Task: estimate the rev-vdW-DF2 result for Al(C2H5)3 adsorbed on Al/Co-terminated CoAl(110) precovered with 4.4 Cl per nm² (0.91 nm² cell) (remark: this method missed its lab check on clean surfaces; the layer rearranges into a higher form than its reference, and a lower one may exist; an adsorbed state may be short-lived; it may split as it lands).
Answer: adsorption energy, with more negative values meaning stronger binding -0.98 eV and change in E<sub>ads</sub> with respect to the pristine surface (positive = less strongly bound) 0.72 eV

Task: estimate the rev-vdW-DF2 result for N2H4 adsorbed on Ru(10-15) precovered with 2.4 Me-amd per nm² (1.69 nm² cell, Me-amd: N,N'-dimethylacetamidinate) (remark: this method missed its lab check on clean surfaces).
Answer: adsorption energy, with more negative values meaning stronger binding -1.45 eV

Q: What does optB88-vdW//rev-vdW-DF2 give for TiCpCl3 adsorbed on Al-terminated Al3Ti(110) precovered with 5.0 C2H5 per nm² (lateral cell area: 1.4 nm²) (remark: the same calculation in rev-vdW-DF2 missed its lab check on clean surfaces)?
A: The adsorption energy, with more negative values meaning stronger binding is -0.65 eV.

Q: What does optB88-vdW//rev-vdW-DF2 give for Al(C2H5)3 adsorbed on Al-terminated γ-TiAl(110) precovered with 6.6 C2H5 per nm² (lateral cell area: 1.37 nm²) (remark: the same calculation in rev-vdW-DF2 missed its lab check on clean surfaces; the surface itself rearranges; an adsorbed state may be short-lived; may include a further rebuilding of the surface)?
A: The adsorption energy, with more negative values meaning stronger binding is -0.90 eV.

Task: estimate the RPBE//rev-vdW-DF2 result for SiH<sub>3</sub>Cl on Si-terminated TaSi<sub>2</sub>(10-12) with 7.9 preadsorbed CH<sub>3</sub> per nm² (lateral cell area: 1.53 nm²) (remark: the same calculation in rev-vdW-DF2 missed its lab check on clean surfaces; the surface itself rearranges; an adsorbed state may be short-lived; it may split as it lands; the layer has a lower arrangement that the search missed).
Answer: adsorption energy, with more negative values meaning stronger binding 0.89 eV and change in E<sub>ads</sub> with respect to the pristine surface (positive = less strongly bound) 1.08 eV

Q: What does rev-vdW-DF2 give for CpH adsorbed on Ni-terminated δ-Ni2Si(100) (axes b < a < c) precovered with 15.3 Si per nm² (1.05 nm² cell) (remark: this method missed its lab check on clean surfaces)?
A: The adsorption energy, with more negative values meaning stronger binding is -1.35 eV and the change in E<sub>ads</sub> with respect to the pristine surface (positive = less strongly bound) is 0.80 eV.

Task: estimate the HSE06-D3//r2SCAN+rVV10 result for TaCl<sub>5</sub> on the (111) face of fluorinated bixbyite In<sub>2</sub>O<sub>3</sub> with 3.4 bridging F/nm² (molecular adsorbate, areal density 0.56 nm⁻²) (remark: not checked against measurements; a bond of the surface opens).
Answer: E<sub>ad</sub> (negative values indicate attraction to the surface) -2.41 eV

Task: estimate the RPBE-D3//r2SCAN+rVV10 result for octafluorocyclobutane adsorbed on fluorinated anatase TiO2(101), with 5.2 terminal F and 5.2 bridging F per nm² (coverage 0.86 per nm², intact) (remark: not checked against measurements).
Answer: E<sub>ad</sub> (negative values indicate attraction to the surface) -0.17 eV

Task: estimate the RPBE//rev-vdW-DF2 result for AlH<sub>3</sub>(N(CH<sub>3</sub>)<sub>3</sub>)(ads) on Mo(110) at a preadsorbed Cl coverage of 8.0 nm⁻² (lateral cell area: 1.12 nm²) (remark: the same calculation in rev-vdW-DF2 missed its lab check on clean surfaces; the layer rearranges into a higher form than its reference, and a lower one may exist; it may split as it lands).
Answer: adsorption energy, with more negative values meaning stronger binding -0.32 eV

Q: What does r2SCAN+rVV10 give for Cl<sub>2</sub> on pristine rutile-type SnO<sub>2</sub>(110) (molecular adsorbate, areal density 0.78 nm⁻²) (remark: not checked against measurements; depends on the slab's thickness; at best metastable, as a reacted form is lower in r2SCAN+rVV10)?
A: The E<sub>ad</sub> (negative values indicate attraction to the surface) is -0.87 eV.

Q: What does r2SCAN+rVV10//rev-vdW-DF2 give for SiH2I2 adsorbed on Ni/Si-terminated NiSi(111) precovered with 0.6 iPr-dad per nm² (1.54 nm² cell, iPr-dad: 1,4-diisopropyl-1,4-diazabutadiene) (remark: the same calculation in rev-vdW-DF2 missed its lab check on clean surfaces; an adsorbed state may be short-lived)?
A: The adsorption energy, with more negative values meaning stronger binding is -2.21 eV.

Q: What does rev-vdW-DF2//r2SCAN+rVV10 give for Pt(MeCp)Me3 adsorbed on amorphous InGaZnO4 with 6.9 OH per nm² (molecular adsorbate, areal density 0.86 nm⁻²) (remark: not checked against measurements; partly dissociated, with a bond stretched by over 18%; one small patch, and a learned potential made the glass; the surface is metastable, as it has a lower form; a bond of the surface opens)?
A: The E<sub>ad</sub> (negative values indicate attraction to the surface) is -0.71 eV.

Task: estimate the r2SCAN+rVV10//rev-vdW-DF2 result for IrH(PF3)4 adsorbed on Ir(111) precovered with 3.7 N per nm² (1.61 nm² cell) (remark: the same calculation in rev-vdW-DF2 missed its lab check on clean surfaces; an adsorbed state may be short-lived).
Answer: adsorption energy, with more negative values meaning stronger binding -0.99 eV and change in E<sub>ads</sub> with respect to the pristine surface (positive = less strongly bound) -0.03 eV

Q: What does rev-vdW-DF2 give for CH<sub>4</sub> adspecies on the Al termination of NiAl(100) (remark: this method missed its lab check)?
A: The adsorption energy, with more negative values meaning stronger binding is -0.10 eV.

Q: What does optB88-vdW//rev-vdW-DF2 give for AlH(CH3)2 adsorbed on Al-terminated θ-CuAl2(001) precovered with 3.8 (Cp) per nm² (lateral cell area: 1.83 nm²) (remark: the same calculation in rev-vdW-DF2 missed its lab check on clean surfaces; the surface itself rearranges; an adsorbed state may be short-lived; the search may have missed a lower arrangement of the layer)?
A: The adsorption energy, with more negative values meaning stronger binding is -0.94 eV.

Q: What does RPBE-D3//r2SCAN+rVV10 give for WF<sub>6</sub> on the fluorinated (111) surface of bixbyite Y<sub>2</sub>O<sub>3</sub> carrying 9.3 F atoms per nm² (molecular adsorbate, areal density 0.52 nm⁻²) (remark: not checked against measurements; one of several forms of this termination)?
A: The E<sub>ad</sub> (negative values indicate attraction to the surface) is -1.16 eV.